The (301) facet of CoSi [P213] (outer planes as cut: Si/Si/Si2/Co at depths of 0.0/0.1/0.3/0.6 Å) was studied in optB88-vdW//rev-vdW-DF2 (remark: not checked against measurements), where its workfunction equals 4.89 eV. In experiments on CoSi (P213), the work function is 4.87 eV (polycrystal).
Within r2SCAN meta-GGA, the (100) surface of RhAl [Pm-3m] (17.9 Å slab, relaxed in the 1×1 cell, cut between atomic planes 1.49 Å apart, with Al outermost on one side and Rh on the other) (remark: r2SCAN probably overstates the clean faces' magnetism) is found to have a workfunction (on the side cut with Al outermost) of 4.07 eV and a workfunction (on the side cut with Rh outermost) of 4.19 eV.